First-principles data

Calculations on ordered WGe0.5Si1.5 in Amm2 with GGA-PBE yield a volume of 14.1 Å³/atom.

Calculations on Zn2CdMgTe4 in Cm with GGA-PBE yield a volume of 32.3 Å³/atom.

Calculations on ordered Mg0.75Zn0.25O in Pm-3m with rigid-ion Morse (force field) yield a volume of 9.4 Å³/atom.

With GGA-PBEsol, we obtain for LiNa5C6 in Imm2 a volume of 16.6 Å³/atom.

With GGA-PBEsol, we obtain for MgZnHfSnO6 in R3 a volume of 11.3 Å³/atom.

With PBEsol+D3, we obtain for RbCsS3 in Cmc21 a volume of 29.1 Å³/atom.

With GGA-PBEsol, we obtain for Sc3LiNa2N3Cl3 in Cm a volume of 15.3 Å³/atom.

Calculations on SnCuO2 in P4mm with rev-vdW-DF2 yield a volume of 15.5 Å³/atom.

Calculations on YScO3 in Cm with MACE-MPA-0 (machine-learned potential) yield a volume of 13.9 Å³/atom.

Calculations on Hf2ZrC2N in C2 with r2SCAN meta-GGA yield a volume of 12.4 Å³/atom.

Calculations on TiAg4S4 in I-42m with GGA-PBEsol yield a volume of 20.9 Å³/atom.

With vdW-DF-cx, we obtain for Sn3S2 in P21/m a volume of 26.4 Å³/atom.

Calculations on Pd4Sb4Te3Se in R3 with r2SCAN meta-GGA yield a volume of 23.5 Å³/atom.

Calculations on La2LuScO6 in Pm with GGA-PBEsol yield a volume of 16.0 Å³/atom.

With r²SCAN+D3(BJ), we obtain for ZrHf3Te3S2Se3 in Cm a volume of 26.9 Å³/atom.

With PET-MAD-S 1.6 (machine-learned potential), we obtain for Au3PdSr2Ge4 in C222 a volume of 20.9 Å³/atom.